| Formula | Space group | System | Method | Remark | Result |
|---|---|---|---|---|---|
| 4H-SiC | #186 | phosphorus–magnesium complex (P<sub>C</sub>–Mg<sub>Si</sub>), 4H polytype, charge -1, on the C site with 4 Si at 1.89 Å and the Si site with 4 C at 1.88 to 1.89 Å | r2SCAN | - | atoms-in-molecules (AIM) charge of one carbon atom 3.7 Å from the defect's center -2.74 e |
| amorphous oxide of In and Ga in the atomic ratio 2:1 | - | O atom (bonded to 3 In and 1 Ga; 3.65 Å from the defect) at an O vacancy (charge +2; the missing O was bonded to 4 In; nearest metals In at 2.3 Å, In at 2.4 Å, In at 2.5 Å, In at 2.8 Å and In at 3.0 Å) | r2SCAN | not checked against measurements; a learned potential made the glass; without the cell's charged background, about 0.2 eV higher per unit of positive charge; with the core hole its sign may differ | O 1s binding energy shift without final-state effects, relative to the O average in the defect-free film 0.09 eV; initial-state contribution to the O 1s binding energy shift, referenced to the same atom with no defect present -0.03 eV |
| MoSi<sub>2</sub>(112) surface reaction MoBr<sub>4</sub>* → MoBr<sub>3</sub>* + Br* (tetragonal structure, Si-terminated slab, 16.9 at./nm² of preadsorbed Si) | - | 1.24 nm² cell | rev-vdW-DF2 | the layer has a lower arrangement that the search missed; the saddle has no imaginary mode on a rigid slab; the surface itself rearranges; counts from the reactant's rearranged layer | transition-state Mo–Br bond length for the bond being broken 3.50 Å; net Bader charge of the adsorbate at the transition state -1.28 e; ΔE<sub>ZPE</sub>‡ for the forward reaction -0.01 eV |
| ZrSSe on HfSe<sub>2</sub> with the Se plane at the interface (Se-Zr-S upward), AbC BcA stacking | - | sites lettered from the bottom, anions in capitals, strained to a common lattice | optB86b-vdW | not checked against measurements; sensitive to the choice of valence shells | bilayer energy minus that of the AbC AbC stacking sequence 32.98 meV per unit cell; interlayer spacing d (between the facing atomic planes) 3.184 Å |
| reaction RuCl* → Ru* + Cl* on Ru/Si-terminated CsCl-type RuSi(110) precovered with 14.4 Si per nm² | - | 0.97 nm² cell | r2SCAN+rVV10//rev-vdW-DF2 | this method puts whole depositions too far uphill; an adsorbed state may be short-lived; the surface itself rearranges | reaction energy at infinite separation of the adsorbed species -0.21 eV |
| MgZnO2 (Pmc21) with Sb on 12.5% of the Zn sites (2.6×10²¹ cm⁻³) | - | ordered alloy, periodic array of neutral dopants, at the undoped r2SCAN lattice, site symmetry m, no spin-orbit coupling | LAK on r2SCAN geometries | not checked against measurements; the host is distorted throughout the cell; another form is close in energy, and other methods may prefer it; one dopant per cell can't show mixed charge states | number of free carriers per dopant atom in the host bands 0.00 |
| perovskite BaTiO<sub>3</sub> with 4 Ba replaced by Na and 4 Ti by Ta in a supercell of 8 formula units | - | one quasi-random cell, stress-free, space group Cc, pseudocubic axes a ≤ b ≤ c, single domain at 0 K and fixed strain | PBEsol | the same calculation in r2SCAN+rVV10 missed its lab check; the cell is polar, so this may be a frozen ferroelectric's response | smallest principal component of the static permittivity tensor 94.4; intermediate principal value of the static permittivity tensor 121; largest principal static dielectric constant 128 |
| rearranged, initially bare monoclinic ZrO<sub>2</sub>(001) surface in which 5.6 O atoms per nm² have each been replaced by 2 F | - | reaction O(surface) + 2 HF(g) → 2 F(surface) + H2O(g), 1.07 nm² cell | r2SCAN+rVV10 | not checked against measurements | mean differential reaction energy over the range from zero to this coverage -2.44 eV; coverage-averaged reaction energy, 2.8 nm⁻² → this coverage -2.04 eV |
| the reaction WOF4* → WOF3* + F* on Si-terminated tetragonal WSi2(112) precovered with 14.5 Si per nm² | - | 1.24 nm² cell | rev-vdW-DF2 | this method missed its lab check on clean surfaces' barriers; the search may have missed a lower arrangement of the layer | saddle-point energy with respect to the gaseous reactant -0.33 eV |
| hydroxylated (010) surface of β-Ga<sub>2</sub>O<sub>3</sub> with OH densities of 5.8 nm⁻² (terminal) and 5.8 nm⁻² (bridging) | - | surface O atom (bonded to H and Ga, and to Ga of the adsorbate; 0.3 Å below the adsorbate-free surface's top heavy atom; one of 2 alike) beside the adsorbed product of the step O-GaMe2* → O-Ga(CH2)* + CH4 (earlier: GaMe3 binds at O-H and loses Me as CH4), coverage 0.73 per nm² | r2SCAN ΔSCF on r2SCAN+rVV10 geometries | its lab check passed, but had no case like this; the product may have lower forms | E<sub>B</sub>(O 1s) (adsorbate-free surface E<sub>vac</sub> = 0, calibrated to one experimental line) 537.71 eV; ΔBE(O 1s) vs. the substrate peak 1.97 eV; O 1s initial-state shift vs. the substrate line 1.10 eV; final-state (screening) contribution to the O 1s binding energy shift from the substrate line 0.87 eV |
| gaseous CoCp(C2Me2) | - | name: (2-butyne)(cyclopentadienyl)cobalt | G0W0@ωB97X-D3(BJ)//ωB97X-D3(BJ) | not checked against measurements; a ground state's spin is unsure | binding energy of occupied level 19, counted from the highest, with levels of like energy grouped 13.2 eV; binding energy of occupied level 20, counted from the highest, with levels of like energy grouped 13.3 eV; binding energy of occupied level 21, counted from the highest, with levels of like energy grouped 13.4 eV; binding energy of occupied level 22, counted from the highest, with levels of like energy grouped 13.4 eV; binding energy of occupied level 23, counted from the highest, with levels of like energy grouped 14.5 eV; binding energy of occupied level 24, counted from the highest, with levels of like energy grouped 14.8 eV |
| inverse spinel Zn<sub>2</sub>SnO<sub>4</sub> | #91 | platinum dopant on a tin site (Pt<sub>Sn</sub>) | HSE06 | the carriers may be the host's own; a charge may not be stable | maximum stable charge state 1 e |